DFT results

RhPdCu6 in P4/mmm, neutral rhodium antisite on the palladium site, 32-atom simulation cell, with respect to the elemental phases
functional: MACE-MPA-0 (machine-learned potential)
defect formation enthalpy ΔHf: 0.57 eV

LaMnFeSi2 in I-4m2, (100) surface, t_film = 5.9 Å
functional: HSE06
calculated band gap: 0.00 eV

ScIrCoIn in F-43m, (110) surface, t_film = 4.4 Å
functional: PBEsol
remark: doubtful
average DOS within approximately ±0.2 eV of the Fermi level: 1.097 states/eV per atom

BaInTeO6 in P312, neutral oxygen-site vacancy, 27-atom simulation cell, with respect to the elemental phases
functional: LDA
remark: doubtful: it includes the strain energy of another functional's geometry
defect formation enthalpy ΔHf: -0.23 eV